GGA-PBE run on PbCa3F8 (Cmmm), (001) in-plane biaxial strain of +3%, no out-of-plane cell relaxation finished: energy relative to the unstrained structure = 11.75 meV/atom, ⟨σ∥⟩ (tension positive) = 4.327 GPa
optB88-vdW run on Cd2Sn3MgO6 (P4mm), at 3 gigapascals finished: hole effective mass mh* harmonically averaged over directions = 0.753 m_e
MACE-MPA-0 (machine-learned potential) run on CoFe2Mn (Immm) (remark: without LO-TO splitting) finished: highest optical phonon frequency at Γ = 272 cm^-1
r2SCAN meta-GGA run on Zr2HgCdS6 (R32), biaxial ε∥ = +1.6%, (0001) plane finished: theoretical band gap = 1.03 eV
MACE-MPA-0 (machine-learned potential) run on GaInPSb (R3m), (0001) in-plane biaxial strain of +1.5%, no out-of-plane cell relaxation finished: frequency of the lowest Γ-point optical mode (negative values denote imaginary frequencies) = 49.07 cm^-1
optB86b-vdW run on NaMoCs2F6 (Fm-3m), biaxial ε∥ = -2.4%, (111) plane finished: maximum spin magnetic moment on a single atom = 2.592 Bohr magnetons
GGA-PBEsol run on Al3CuNi (P3m1) finished: average volume per atom = 14.0 A^3/atom
GGA-PBE run on Ti2N2O (Cmc21) finished: average volume per atom = 16.7 A^3/atom